Calculated properties

tetragonal K<sub>2</sub>VCl<sub>5</sub>Br (I4mm, tetragonal) was studied in PET-OMat-S (machine-learned potential), where its formation energy from the elements equals -1.66 eV/atom. Within r2SCAN+rVV10, a two-dimensional (2D) nanosheet of ordered WS<sub>1.5</sub>Te<sub>0.5</sub> (remark: doubtful) is found to have a VBM depth below vacuum of 6.03 eV. Within r2SCAN, CaMn2Sn2 (I4/mmm) (remark: not the ground state; doubtful: it includes the strain energy of another functional's geometry) is found to have a formation energy from the elements of -0.18 eV/atom. orthorhombic Al<sub>3</sub>P<sub>2</sub>Sb (Immm, orthorhombic) was studied in r2SCAN, where its electronic DOS in a window of about ±0.2 eV centered on the Fermi energy equals 0.217 states/eV per atom. orthorhombic CaPd<sub>5</sub>AlGa (Cmmm, orthorhombic) was studied in MS2 (remark: doubtful: it includes the strain energy of another functional's geometry), where its relative energy vs. I4mm ordering equals 0.252 meV per atom. tetragonal Lu<sub>2</sub>FeGaC (P4/mmm, tetragonal) was studied in PET-OMat-S (machine-learned potential), where its isotropic shear modulus μ (Hill approximation) equals 66.77 GPa, its modulus of elasticity (Hill average) equals 166.8 GPa, its C<sub>11</sub> equals 229.9 GPa, its C<sub>12</sub> equals 21.80 GPa, its C<sub>13</sub> equals 46.02 GPa and its C<sub>33</sub> equals 330.7 GPa. Within OFR2, Al5PSb4 (R3m) (+1.5% biaxial strain in the (0001) plane) is found to have an effective mass of electrons of 0.15 m₀. monoclinic V<sub>4</sub>Pd<sub>4</sub>AgAu<sub>3</sub> (C2, monoclinic) (-1% biaxial strain in the (001) plane) was studied in PBEsol, where its electronic DOS in a window of about ±0.4 eV centered on the Fermi energy equals 0.786 states/eV per atom, its largest single-site spin moment (m<sub>max</sub>) equals 0.459 μ_B, its energy relative to the unstrained structure equals 2.363 meV per atom and its avg. in-plane stress (+ = tension) equals -2.549 GPa. Pb2Ti2O5 (P4/mmm) was studied in HSE12s, where its volume equals 13.8 A^3/atom. In experiments on unstrained BaCuSb (BeZrSi type, P63/mmc), a = 4.614, c = 9.412 Å. hexagonal BaCuSb (P6<sub>3</sub>/mmc, hexagonal) (+1% biaxial strain in the (10-10) plane) was studied in PBEsol, where its c-axis lattice parameter equals 9.504 Å, its theoretical density equals 6.285 g/cm^3, its mean distance to the closest neighbouring atom equals 2.914 Å, its distance from antimony to the closest atom in its first coordination shell equals 2.616 Å, its distance from Sb to its farthest first-shell neighbor equals 2.634 Å and its lattice strain Δd/d<sub>0</sub> of the (10-10) planes equals -0.728 %. Within PBEsol, CuGeSiP3 (P1) (Cm order with 71% unlike pairs) is found to have an electronic DOS in a window of about ±0.4 eV centered on the Fermi energy of 0.116 states/eV per atom. Within PBEsol, orthorhombic PbSi<sub>4</sub> (Imm2, orthorhombic) (on the lattice of SnSi4) is found to have a bulk modulus B of 81 GPa. Within LDA, monoclinic MgCu<sub>3</sub>S<sub>2</sub>TeSe (Pm, monoclinic) is found to have an electronic DOS in a window of about ±0.2 eV centered on the Fermi energy of 0.729 states/eV per atom. hexagonal magnesium sulphide (P6<sub>3</sub>mc, hexagonal) was studied in HSE06@PBE, where its calculated energy band gap equals 4.50 eV. Cu2HgPbS3Se (P1) (P1 order with 67% unlike pairs) was studied in PET-OMAD-S (machine-learned potential), where its volume equals 22.4 A^3/atom. orthorhombic Ca<sub>2</sub>PtAu (Amm2, orthorhombic) was studied in r2SCAN+SOC, where its calculated energy band gap equals 0.00 eV.